BaPd5 in #191
functional: r2SCAN+SOC
DOS near E_F (about ±0.4 eV): 0.835 states/eV per atom

Ti5VN3 in #65, C atom occupying a N lattice site (C_N) (site 4 of 4), substitution level 1/12
functional: DFT (PBEsol)
DOS near E_F (about ±0.4 eV): 0.538 states/eV per atom

RhPt4Cu7 in #164, Al atom occupying a Pt lattice site (AlPt) (site 2 of 2), 6.25% Al doping
functional: DFT (r2SCAN)
DOS near E_F (about ±0.4 eV): 0.519 states/eV per atom

CaSn2Se3(010) in #12, film thickness 12.7 Å
functional: HISS
calculated lowest direct bandgap: 1.111 eV